{"formula": "monoclinic Na₂ZnSnO₄", "sg": "P2/m, no. 10", "xc": "r²SCAN", "electron m* at 4° relative to the a–b plane normal [m0]": 0.39, "electron effective mass perpendicular to that direction [m0]": 0.31}
{"formula": "tetragonal La₄RuZn₃", "sg": "I4/mmm, no. 139", "xc": "r²SCAN", "mass per unit volume [g/cm^3]": 7.00}